DFT results

Within r2SCAN + SOC, Rb2PtBr4 (space group I4/mmm) is found to have a band gap Eg including spin-orbit coupling (r2SCAN) of 1.72 eV.

Within r2SCAN + SOC, Rb2TlPaTe4 (space group P2/m) is found to have a band gap Eg including spin-orbit coupling (r2SCAN) of 0.34 eV.

Within r2SCAN + SOC, Na2SnH2F8 (space group C2/m, monoclinic) is found to have a band gap Eg including spin-orbit coupling (r2SCAN) of 6.32 eV.

CsAu2AsS4 (space group I222, orthorhombic) was studied in r2SCAN + SOC, where its band gap Eg including spin-orbit coupling (r2SCAN) equals 1.52 eV.